Relaxed structures from a DFT study of OH adsorbed on Ir(211) precovered with 14.6 F per nm²

They can include metastable forms and reference structures, such as a clean host or a free molecule. Learned potentials proposed many of the starting structures, and made any amorphous part.

A slab (F16HIr72O), relaxed in rev-vdW-DF2 with the first 36 atoms held:
90
Lattice="10.5678 0 0 -2.1136 10.3543 0 0 0 22.5" pbc="T T F"
Ir 9.511 0.863 6
Ir 7.397 2.589 6
Ir 5.284 4.314 6
Ir 3.17 6.04 6
Ir 1.057 7.766 6
Ir -1.057 9.492 6
Ir 3.523 0 6.788
Ir 1.409 1.726 6.788
Ir -0.705 3.451 6.788
Ir 7.75 5.177 6.788
Ir 5.636 6.903 6.788
Ir 3.523 8.629 6.788
Ir 5.988 0.863 7.575
Ir 3.875 2.589 7.575
Ir 1.761 4.314 7.575
Ir -0.352 6.04 7.575
Ir 8.102 7.766 7.575
Ir 5.988 9.492 7.575
Ir 0 0 8.363
Ir 8.454 1.726 8.363
Ir 6.341 3.451 8.363
Ir 4.227 5.177 8.363
Ir 2.114 6.903 8.363
Ir 0 8.629 8.363
Ir 2.466 0.863 9.151
Ir 0.352 2.589 9.151
Ir 8.806 4.314 9.151
Ir 6.693 6.04 9.151
Ir 4.579 7.766 9.151
Ir 2.466 9.492 9.151
Ir 7.045 0 9.938
Ir 4.932 1.726 9.938
Ir 2.818 3.451 9.938
Ir 0.705 5.177 9.938
Ir -1.409 6.903 9.938
Ir 7.045 8.629 9.938
Ir 9.49 0.843 10.73
Ir 7.381 2.57 10.728
Ir 5.269 4.292 10.728
Ir 3.158 6.017 10.727
Ir 1.055 7.744 10.705
Ir -1.078 9.488 10.704
Ir 1.4 1.71 11.506
Ir 9.859 3.444 11.5
Ir 7.739 5.163 11.507
Ir 5.63 6.894 11.498
Ir 3.507 8.617 11.505
Ir 1.387 10.327 11.505
Ir 5.974 0.858 12.327
Ir 3.873 2.573 12.344
Ir 1.777 4.307 12.333
Ir -0.354 6.047 12.326
Ir 8.112 7.765 12.307
Ir 5.984 9.511 12.344
Ir 0.04 0.033 13.042
Ir 6.376 3.492 13.044
Ir 4.281 5.223 13.049
Ir 2.141 6.944 13.038
Ir -0.019 8.607 13.021
Ir 8.488 1.79 13.05
Ir 2.473 0.836 13.807
Ir 0.374 2.61 13.799
Ir 8.838 4.347 13.794
Ir 6.717 6.077 13.79
Ir 4.585 7.776 13.797
Ir 2.439 9.488 13.804
Ir 4.851 1.602 14.609
Ir 2.74 3.33 14.616
Ir 0.65 5.107 14.594
Ir -1.385 6.967 14.587
Ir 6.984 8.551 14.619
Ir 4.821 10.241 14.646
F 8.215 1.456 15.096
F 6.121 3.176 15.091
F 4.028 4.884 15.094
F 1.959 6.615 15.098
F 8.19 10.148 15.104
F 2.108 0.34 15.628
F 0.012 2.201 15.636
F 8.508 3.99 15.649
F 6.435 5.679 15.65
F 2.027 9.035 15.63
F 4.267 7.352 15.697
F 5.845 0.704 16.235
F 3.743 2.425 16.207
F 1.637 4.19 16.198
F -0.371 6.114 16.166
F 8.176 7.75 16.2
O 5.824 9.264 16.162
H 5.216 8.499 16.405

A slab (F16HIr72O), relaxed in rev-vdW-DF2 with the first 36 atoms held:
90
Lattice="10.5678 0 0 -2.1136 10.3543 0 0 0 22.5" pbc="T T F"
Ir 9.511 0.863 6
Ir 7.397 2.589 6
Ir 5.284 4.314 6
Ir 3.17 6.04 6
Ir 1.057 7.766 6
Ir -1.057 9.492 6
Ir 3.523 0 6.788
Ir 1.409 1.726 6.788
Ir -0.705 3.451 6.788
Ir 7.75 5.177 6.788
Ir 5.636 6.903 6.788
Ir 3.523 8.629 6.788
Ir 5.988 0.863 7.575
Ir 3.875 2.589 7.575
Ir 1.761 4.314 7.575
Ir -0.352 6.04 7.575
Ir 8.102 7.766 7.575
Ir 5.988 9.492 7.575
Ir 0 0 8.363
Ir 8.454 1.726 8.363
Ir 6.341 3.451 8.363
Ir 4.227 5.177 8.363
Ir 2.114 6.903 8.363
Ir 0 8.629 8.363
Ir 2.466 0.863 9.151
Ir 0.352 2.589 9.151
Ir 8.806 4.314 9.151
Ir 6.693 6.04 9.151
Ir 4.579 7.766 9.151
Ir 2.466 9.492 9.151
Ir 7.045 0 9.938
Ir 4.932 1.726 9.938
Ir 2.818 3.451 9.938
Ir 0.705 5.177 9.938
Ir -1.409 6.903 9.938
Ir 7.045 8.629 9.938
Ir 9.491 0.859 10.701
Ir 7.376 2.57 10.73
Ir 5.267 4.294 10.727
Ir 3.156 6.02 10.726
Ir 1.044 7.74 10.729
Ir -1.054 9.468 10.706
Ir 1.383 1.698 11.5
Ir 9.851 3.439 11.509
Ir 7.747 5.167 11.503
Ir 5.626 6.887 11.506
Ir 3.516 8.621 11.498
Ir 1.397 10.333 11.5
Ir 5.977 0.881 12.345
Ir 3.857 2.579 12.341
Ir 1.76 4.297 12.341
Ir -0.336 6.029 12.345
Ir 8.089 7.772 12.311
Ir 5.991 9.494 12.318
Ir 8.491 1.759 13.039
Ir 4.257 5.215 13.039
Ir 2.173 6.945 13.047
Ir 8.433 10.331 13.014
Ir 6.378 3.515 13.052
Ir 0.036 8.675 13.058
Ir 2.429 0.859 13.806
Ir 0.354 2.555 13.806
Ir 8.824 4.34 13.806
Ir 6.722 6.069 13.795
Ir 4.605 7.797 13.791
Ir 2.491 9.518 13.799
Ir 4.801 1.629 14.623
Ir 2.716 3.324 14.614
Ir 0.635 5.033 14.625
Ir 9.098 6.883 14.597
Ir 7.076 8.679 14.582
Ir 4.889 10.273 14.597
O -0.101 8.287 15.028
F 8.205 1.511 15.098
F 6.082 3.193 15.09
F 4.005 4.889 15.084
F 1.928 6.587 15.085
F -0.007 2.051 15.627
F 8.456 3.929 15.639
F 6.396 5.717 15.649
F 4.321 7.393 15.643
H -0.29 9.148 15.554
F 2.17 9.082 15.646
F 1.947 0.289 15.661
F 5.894 0.724 16.177
F 3.715 2.392 16.234
F 1.623 4.136 16.231
F -0.472 5.901 16.18
F 8.076 7.859 16.206
F 6.045 9.471 16.188

A slab (F16HIr72O), relaxed in rev-vdW-DF2 with the first 36 atoms held:
90
Lattice="10.5678 0 0 -2.1136 10.3543 0 0 0 22.5" pbc="T T F"
Ir 9.511 0.863 6
Ir 7.397 2.589 6
Ir 5.284 4.314 6
Ir 3.17 6.04 6
Ir 1.057 7.766 6
Ir -1.057 9.492 6
Ir 3.523 0 6.788
Ir 1.409 1.726 6.788
Ir -0.705 3.451 6.788
Ir 7.75 5.177 6.788
Ir 5.636 6.903 6.788
Ir 3.523 8.629 6.788
Ir 5.988 0.863 7.575
Ir 3.875 2.589 7.575
Ir 1.761 4.314 7.575
Ir -0.352 6.04 7.575
Ir 8.102 7.766 7.575
Ir 5.988 9.492 7.575
Ir 0 0 8.363
Ir 8.454 1.726 8.363
Ir 6.341 3.451 8.363
Ir 4.227 5.177 8.363
Ir 2.114 6.903 8.363
Ir 0 8.629 8.363
Ir 2.466 0.863 9.151
Ir 0.352 2.589 9.151
Ir 8.806 4.314 9.151
Ir 6.693 6.04 9.151
Ir 4.579 7.766 9.151
Ir 2.466 9.492 9.151
Ir 7.045 0 9.938
Ir 4.932 1.726 9.938
Ir 2.818 3.451 9.938
Ir 0.705 5.177 9.938
Ir -1.409 6.903 9.938
Ir 7.045 8.629 9.938
Ir 9.509 0.841 10.703
Ir 7.376 2.584 10.705
Ir 5.262 4.295 10.728
Ir 3.153 6.022 10.727
Ir 1.041 7.745 10.726
Ir -1.072 9.469 10.731
Ir 1.397 1.713 11.507
Ir 9.839 3.425 11.503
Ir 7.739 5.165 11.506
Ir 5.633 6.892 11.498
Ir 3.506 8.616 11.505
Ir 1.399 10.349 11.5
Ir 5.99 0.868 12.313
Ir 3.868 2.603 12.347
Ir 1.745 4.305 12.334
Ir -0.359 6.024 12.337
Ir 8.126 7.764 12.34
Ir 5.992 9.499 12.312
Ir 0.029 0.041 13.045
Ir 8.432 1.7 13.021
Ir 6.379 3.488 13.037
Ir 4.262 5.24 13.048
Ir 2.142 6.942 13.04
Ir 0.052 8.678 13.051
Ir 2.482 0.89 13.803
Ir 0.32 2.587 13.805
Ir 8.81 4.287 13.805
Ir 6.713 6.068 13.798
Ir 4.59 7.784 13.787
Ir 2.489 9.527 13.794
Ir 7.099 0.017 14.61
Ir 4.896 1.642 14.595
Ir 2.691 3.364 14.619
Ir 0.612 5.06 14.605
Ir 9.094 6.769 14.616
Ir 6.939 8.581 14.626
F 6.079 3.253 15.09
F 3.975 4.923 15.091
F 1.884 6.633 15.09
F -0.204 8.337 15.093
F 8.255 10.088 15.113
F 2.144 0.452 15.637
F -0.096 2.142 15.627
F 8.443 3.79 15.624
F 6.351 5.663 15.641
F 4.255 7.431 15.697
F 2.216 9.142 15.658
F 6.092 0.905 16.183
F 3.779 2.446 16.171
F 1.622 4.146 16.23
F -0.489 5.869 16.222
F 8.002 7.645 16.171
O 5.825 9.361 16.172
H 5.172 8.627 16.405

A slab (F16Ir72), relaxed in rev-vdW-DF2 with the first 36 atoms held:
88
Lattice="10.5678 0 0 -2.1136 10.3543 0 0 0 22.5" pbc="T T F"
Ir 9.511 0.863 6
Ir 7.397 2.589 6
Ir 5.284 4.314 6
Ir 3.17 6.04 6
Ir 1.057 7.766 6
Ir -1.057 9.492 6
Ir 3.523 0 6.788
Ir 1.409 1.726 6.788
Ir -0.705 3.451 6.788
Ir 7.75 5.177 6.788
Ir 5.636 6.903 6.788
Ir 3.523 8.629 6.788
Ir 5.988 0.863 7.575
Ir 3.875 2.589 7.575
Ir 1.761 4.314 7.575
Ir -0.352 6.04 7.575
Ir 8.102 7.766 7.575
Ir 5.988 9.492 7.575
Ir 0 0 8.363
Ir 8.454 1.726 8.363
Ir 6.341 3.451 8.363
Ir 4.227 5.177 8.363
Ir 2.114 6.903 8.363
Ir 0 8.629 8.363
Ir 2.466 0.863 9.151
Ir 0.352 2.589 9.151
Ir 8.806 4.314 9.151
Ir 6.693 6.04 9.151
Ir 4.579 7.766 9.151
Ir 2.466 9.492 9.151
Ir 7.045 0 9.938
Ir 4.932 1.726 9.938
Ir 2.818 3.451 9.938
Ir 0.705 5.177 9.938
Ir -1.409 6.903 9.938
Ir 7.045 8.629 9.938
Ir 9.492 0.845 10.723
Ir 7.386 2.572 10.724
Ir 5.269 4.295 10.73
Ir 3.157 6.016 10.728
Ir 1.057 7.742 10.709
Ir -1.078 9.492 10.701
Ir 1.395 1.703 11.51
Ir 9.852 3.436 11.503
Ir 7.739 5.155 11.508
Ir 5.628 6.895 11.497
Ir 3.509 8.615 11.504
Ir 1.379 10.326 11.505
Ir 5.949 0.863 12.287
Ir 1.772 4.306 12.33
Ir -0.342 6.042 12.338
Ir 8.122 7.744 12.27
Ir 5.976 9.501 12.313
Ir 3.865 2.581 12.352
Ir 6.374 3.487 13.046
Ir 4.282 5.228 13.049
Ir 2.145 6.945 13.039
Ir -0.025 8.607 13.023
Ir 0.027 0.024 13.051
Ir 8.483 1.777 13.063
Ir 2.47 0.832 13.81
Ir 0.365 2.6 13.802
Ir 8.837 4.343 13.799
Ir 6.717 6.089 13.788
Ir 4.611 7.812 13.81
Ir 2.456 9.492 13.803
Ir 4.854 1.588 14.618
Ir 2.722 3.339 14.622
Ir 0.664 5.09 14.606
Ir -1.413 6.972 14.587
Ir 6.982 8.587 14.551
Ir 4.862 10.262 14.571
F 8.223 1.426 15.138
F 6.124 3.161 15.094
F 4.025 4.891 15.09
F 1.976 6.61 15.095
F 8.138 10.143 15.152
F 2.095 0.33 15.626
F 0.012 2.196 15.642
F 6.425 5.675 15.636
F 2.034 9.033 15.62
F 8.506 3.987 15.653
F 4.326 7.43 15.68
F 5.925 0.597 16.207
F 3.75 2.418 16.201
F 1.631 4.188 16.223
F -0.371 6.142 16.151
F 8.034 7.754 16.174
